SiGe (F-43m) with Sb replacing 3.7% of the Ge atoms (8.7×10²⁰ cm⁻³), long-range-ordered alloy, regularly spaced neutral dopants, constrained to the pristine r2SCAN cell, no SO coupling by HSE06 on r2SCAN geometries (remark: not checked against measurements) => Fermi energy referenced to the CBM (RBA, dopant-free host, same electron density) 0.269 eV, DOS at the Fermi level in the rigid-band approximation (undoped host, same electron density) 5.2e+21 per eV per cm³
ordered In0.75Al0.25As (P-43m), Ge on the In site, ordered alloy by HSE06 + a hydrogenic model with r2SCAN's band mass (remark: spin-orbit coupling matters here, and is left out; this method missed its lab check) => donor level (1+/0) above E_v 1.04 eV, donor level (1+/0) below E_c 0.00 eV
1 ML H(fcc)/Ru(0001), O atom (in HO2; bonded to H and O, and to Ru of the surface) of reacted O2 (turned into HO2 (with H from the slab, on Ru)), coverage = 0.99/nm2 by PBEsol ΔSCF on r2SCAN+rVV10 geometries (remark: other products may be lower) => O 1s binding energy (referenced to the Fermi level, calibrated to one measured line) 532.25 eV
2×1-reconstructed Si(001) with rebonded SB steps, otherwise H-terminated, reaction SiHCl3(g) → SiHCl2* + Cl* (dissociative adsorption) at two neighbouring rebonded atoms at a step's foot (bare Si and bare Si), slab model with a 4.73 nm² lateral cell by HSE06-D3(BJ)//r2SCAN+rVV10 (remark: r2SCAN+rVV10 missed its lab check on barriers; a barrierless path may exist; a lower path may exist) => activation barrier relative to the adsorbed state 0.34 eV, E_TS relative to separated reactants -0.24 eV, reverse activation energy 2.48 eV, energetic span δE, max(E_j − E_i) with state j after state i 0.34 eV
ε1-tricopper germanide, a < b setting by r2SCAN (remark: not checked against measurements) => Sharvin conductance per unit area through the (001) plane 0.707 ×10¹⁵ S/m², Sharvin conductance per unit area through the (100) plane 0.812 ×10¹⁵ S/m², Sharvin conductance per unit area through the (010) plane 0.811 ×10¹⁵ S/m², Sharvin conductance per unit area through the (110) plane 0.839 ×10¹⁵ S/m², Sharvin conductance per unit area through the (101) plane 0.798 ×10¹⁵ S/m², Sharvin conductance per unit area through the (011) plane 0.749 ×10¹⁵ S/m²
amorphous InGaZnO4 generated with a cooling rate of 270 K/ps, Zn atom (bonded to 3 O; to 4 O without the defect; 1.77 Å from the defect) at an O vacancy (charge 0; the missing O was bonded to 1 In and 2 Zn; nearest metals Zn at 1.4 Å, In at 1.7 Å, Zn at 1.8 Å, In at 3.2 Å and Zn at 3.5 Å) by HSE06 on r2SCAN geometries (remark: such values missed their lab check; a learned potential made the glass; the structure isn't a minimum in HSE06) => ⁶⁷Zn C_Q -32.4 MHz
interstitial O2 in amorphous InGaZnO_x (In:Ga:Zn = 2:1:3), at a site beside a void where it rests at charge 0 as a triplet O2 molecule, with O bonded to Zn at 2.29 Å, and O bonded to In at 2.55 Å by HSE06 (remark: a learned potential made the glass; not checked against measurements, and a related check on crystals missed; one site in one model; includes a lasting rearrangement of the glass) => transition level (0/2-) below E_c 1.10 eV, double acceptor level (1-/2-) below E_c 1.09 eV
F-bearing a-HfO2 in a rearranged geometry after 1:2 exchange of O for F at 2.5 O sites/nm², periodic surface cell, 1.20 nm² in area by r2SCAN+rVV10 (remark: a rebuilt layer, which a real surface needn't reach; one patch of a glass that a learned potential made; the slab may be too thin) => mean Bader charge of added F bonded to 2 Hf -0.77 e, d_F-Hf (avg.), added F bound to 2 Hf 2.131 Å
the reaction NH3* → NH2* + H* on Mo/Si-terminated tetragonal MoSi2(110) by rev-vdW-DF2 (remark: this method missed its lab check) => intrinsic activation energy of the surface step, from the adsorbed reactant 1.57 eV, apparent activation barrier, referenced to the gas-phase reactant 0.36 eV
reaction SiH2OCH3* → SiHOCH3* + H* on Si-terminated ZrSi2(021) (axes c < a < b) by rev-vdW-DF2 => stretched Si-H bond length in the TS geometry (bond breaking) 2.14 Å, magnitude of the TS imaginary frequency with the slab atoms held fixed 613 cm⁻¹, net adsorbate charge at the transition state from Bader analysis -0.50 e, ZPE correction to E_a,fwd -0.10 eV
SiI3_ads → SiI2_ads + I_ads on silicon-terminated CoSi2(111) by rev-vdW-DF2 (remark: this method missed its lab check) => intrinsic activation energy of the surface step, from the adsorbed reactant 0.04 eV
neutral Si atom interacting with a neutral Ru atom in vacuum, zero of energy at infinitely separated atoms, lowest electronic state obtained by scalar-relativistic r2SCAN (remark: not checked against measurements) => interatomic potential energy U(r) at r = 0.2 Å 11115.4 eV, interatomic potential energy U(r) at r = 0.25 Å 6807.6 eV, interatomic potential energy U(r) at r = 0.3 Å 4463.9 eV, interatomic potential energy U(r) at r = 0.35 Å 3102.9 eV, interatomic potential energy U(r) at r = 0.4 Å 2220.1 eV, interatomic potential energy U(r) at r = 0.45 Å 1588.8 eV
amorphous Si3N4 with 4.3 NH2 and 4.3 NH per nm², MoCl5 adsorbed on a full inhibitor layer of trichloro(propyl)silane (bound by Si(nPr)Cl3 + H* → SiC3H7Cl2* + HCl; 2.6 per nm²), 1.16 nm² cell by optB88-vdW//r2SCAN+rVV10 (remark: not checked against measurements; one patch of a glass that a learned potential made; the slab has a lower form) => molecular E_ads, negative for exothermic adsorption -0.95 eV
wurtzite Al0.67Sc0.33N(0001) thin-film capacitor with its top and bottom Al(111) electrodes shorted together, 8 cation planes thick, ordered alloy with zigzag chains of the rarer cation, fcc Al strained to fit the film, abrupt single-domain model, with 1/3 F added for each outermost cation at its top interface, polarized away from the top interface, at the interface that the polarization points toward by r2SCAN+rVV10 (remark: not checked against measurements; an electrode reconstructed) => Al–Al contact density across the film/electrode interface 3.6 per nm², minimum Al–Al contact distance across the film/electrode interface 2.77 Å, mean Al–Al contact length across the film/electrode interface 2.77 Å, N_contacts/A for Sc(film)–Al(electrode) 10.9 per nm², shortest contact distance between film Sc and electrode Al atoms 3.11 Å, mean contact distance between the film's scandium and the electrode's aluminum atoms 3.14 Å
4H-carborundum, Pd on the Si site, at the h site of Si, total magnetic moment 2 μ_B for q = 0 and 3 μ_B for q = -1 by HISS (remark: such values missed their lab check) => relaxation energy in charge state 0, from the equilibrium geometry of charge state -1 0.30 eV, Huang–Rhys factor in charge state 0, starting from the geometry of charge state -1 4.2, 1D effective phonon energy ħΩ, charge 0, 0/-1 CCD 63 meV, relaxation energy in charge state -1, from the equilibrium geometry of charge state 0 0.32 eV, Huang–Rhys factor in charge state -1, starting from the geometry of charge state 0 4.3, 1D effective phonon energy ħΩ, charge -1, 0/-1 CCD 66 meV
the reaction cyclo[C(CHC)CHCHCHCH]* → CHCHCHCHCCHC* on Rh(111) by non-spin-polarized r2SCAN+rVV10//rev-vdW-DF2 (remark: the same calculation in rev-vdW-DF2 missed its lab check; these minima needn't be the lowest) => forward E_b with the local minimum just ahead of the TS on the path as initial state 1.163 eV, reverse barrier from the local minimum just after the transition state 0.954 eV
CCHCCHCO(ads) → CHCCHC(ads) + CO(ads) on Ir(111) by r2SCAN+rVV10//rev-vdW-DF2 (remark: the same calculation in rev-vdW-DF2 missed its lab check) => intrinsic activation energy of the surface step, from the adsorbed reactant 0.75 eV
CH3* on Si-terminated TiSi(210) (cell axes b < c < a) by RPBE//rev-vdW-DF2 (remark: the same calculation in rev-vdW-DF2 missed its lab check on binding energies) => harmonic ΔG_ads at 200 °C, 10 Pa -0.15 eV, harmonic ΔG_ads at 300 °C, 10 Pa 0.10 eV, harmonic ΔG_ads at 400 °C, 10 Pa 0.35 eV
a regular O atom near the interface of amorphous HfO2 on amorphous InGa3Zn2O8, 2.5 Å into the amorphous InGa3Zn2O8 from interface 1, total charge +1, reaction: O-H → H on another O, sought towards the channel's middle by r2SCAN (remark: one path at one site in one model; only H's modes are counted; not checked against measurements) => zero-point vibrational energy (ZPVE) correction to the forward barrier height, with H -0.145 eV, ΔZPE of the forward barrier for D -0.102 eV, zero-point energy correction to the reverse barrier for hydrogen -0.133 eV, zero-point shift of the backward barrier, ²H -0.094 eV, ΔZPE of reaction for H -0.012 eV, zero-point energy correction to the reaction energy, with deuterium -0.009 eV
amorphous Si2N2O with 1.7 NH2, 3.4 OH and 3.4 NH per nm², reaction NH2* + H2O2 → OOH* + NH3 (surface group's replacement), slab model with a 1.18 nm² lateral cell by r2SCAN+rVV10 (remark: not checked against measurements; one patch of a glass that a learned potential made) => adsorption energy prior to reaction, negative for binding -0.79 eV, energy change from the separated reactants to the separated products, at the energetically preferred site found -0.61 eV
amorphous Ta2O5 with 4.7 OH/nm², reaction Si(nPr)(OMe)3 → Si(nPr)(OMe)2* + OMe* (Si(nPr)(OMe)3 = trimethoxy(propyl)silane), 1.27 nm² of surface per supercell by r2SCAN+rVV10 (remark: not checked against measurements; one patch of a glass that a learned potential made; the slab has a lower form) => reaction energy from the separated reactants to the adsorbed products, with the surface annealed -1.55 eV
neutral I atom interacting with a neutral Bi atom in vacuum, zero of energy at infinitely separated atoms, lowest electronic state obtained by scalar-relativistic LDA (remark: not checked against measurements; lacks spin-orbit coupling, which matters here) => interatomic potential energy U(r) at r = 2 Å 4.556 eV, interatomic potential energy U(r) at r = 2.2 Å -0.150 eV, interatomic potential energy U(r) at r = 2.4 Å -2.257 eV, interatomic potential energy U(r) at r = 2.6 Å -3.026 eV
Cu2O(100) with 5.6 bridging OH per nm² (a model of copper's native oxide), reaction O-H* + Hf(NMe2)4 → O-Hf(NMe2)3* + HNMe2 (Hf(NMe2)4 = tetrakis(dimethylamido)hafnium) at a full inhibitor layer of aniline (bound by aniline + OH* → C6H6N* + H2O; 4.2 per nm²), less one molecule per cell,, 1.43 nm² cell, gas at 10 Pa by transition-state theory on optB88-vdW//r2SCAN+rVV10 (remark: not checked against measurements; with estimated vibrations) => Arrhenius E_a of the reaction from the adsorbed state at 250 °C 1.54 eV, log10(k/s⁻¹) from the adsorbed state at 250 °C -6.1, log10 of the backward rate constant (s⁻¹) at 250 °C 9.8, log10 of the reaction probability per surface collision at 250 °C -15.0
Pt–O bond cleavage in adsorbed PtO on Pt(111), leaving Pt* and O* by rev-vdW-DF2 (remark: the barrier may be far too high, as the path may not begin at the reactant's lowest pose) => stretched Pt-O bond length in the TS geometry (bond breaking) 2.29 Å, magnitude of the TS imaginary frequency with the slab atoms held fixed 159 cm⁻¹, net adsorbate charge at the transition state from Bader analysis -0.55 e, ZPE correction to E_a,fwd -0.02 eV
the gas-phase dissociation TeHF → TeF + H by PBE0-D3(BJ)//ωB97X-D3(BJ) (remark: not checked against measurements) => BDE(0 K) 2.56 eV
free-standing ML β-ZrNCl containing one Zr_N point defect by r2SCAN+rVV10 + spin-orbit coupling (remark: depends on the cell's size; the same atoms are lower as another defect; such values missed their lab check) => acceptor level (0/1-) above E_v 2.96 eV, acceptor level (0/1-) below E_c -0.77 eV, (0/-1) charge transition level relative to the vacuum level -3.98 eV
the gas-phase dissociative ionization e⁻ + AsH2(OH) → AsH2 + OH⁺ + 2 e⁻ by r2SCAN-D4//ωB97X-D3(BJ) (remark: not checked against measurements) => 0 K thermochemical limit for the reaction 16.12 eV
fourth transition state in the aqueous cleavage of the Si-O bond of SiF3-OSiH3 (a cluster model of SiO2) by NH2O⁻, 3 further explicit waters, etchant at 1 mol/L, associative path; at this point: Si-O forms by ωB97M-V/SMD//B3LYP-D4 => WBI of the Si–O bond to the leaving group 0.62, partial charge on the central Si from IAO population analysis 1.96 e, IAO atomic charge on the departing O atom -1.02 e, Si-O Wiberg bond order (forming bond) 0.10
aqueous cleavage of the Si-O bond of Si(CH3)3-OSiH3 (a cluster model of a low-k organosilicate) by acetic acid, 3 additional explicit H₂O, etchant at 1 mol L⁻¹, alternative pathway (direct, no adduct) rather than the lowest found by ωB97M-V/C-PCM//B3LYP-D4 (remark: this method missed its lab check) => free energy of activation ΔG_act (25 °C, max. rise from reactants or any prior minimum) 134.8 kJ mol⁻¹
a-InGaZnO (In:Ga:Zn = 5:1:3), In atom (bonded to 5 O; to 6 O without the defect; 2.60 Å from the defect) at an O vacancy (charge +2; the missing O was bonded to 3 In and 1 Zn; nearest metals In at 2.3 Å, In at 2.3 Å, Zn at 2.6 Å, In at 2.6 Å and In at 3.7 Å) by HSE06 on r2SCAN geometries (remark: such values missed their lab check, which had only other elements; a learned potential made the glass) => ¹¹⁵In NMR quadrupolar coupling parameter C_Q 206 MHz
the gas-phase reaction Hf(NMe2)4 + H2S → Hf(NMe2)3(SH) + HNMe2 by ωB97M-V//PBE0-D3(BJ) (remark: not checked against measurements) => reaction enthalpy ΔH_r at T = 298 K -40.3 kJ mol⁻¹, Gibbs free energy of reaction at 298 K and 1 bar -46 kJ mol⁻¹, Gibbs free energy of reaction at 500 K and 1 bar -51 kJ mol⁻¹, Gibbs free energy of reaction at 700 K and 1 bar -56 kJ mol⁻¹
gaseous GeCl(NH2)3, name: triaminochlorogermane by binary-encounter-Bethe (BEB) theory on Hartree-Fock orbitals with an ωB97M-V threshold (remark: not checked against measurements) => total EI cross section (12 eV) 0.339 Å², total EI cross section (15 eV) 1.64 Å², total EI cross section (20 eV) 4.48 Å², total EI cross section (30 eV) 8.76 Å², total EI cross section (50 eV) 12.5 Å², total EI cross section (70 eV) 13.3 Å²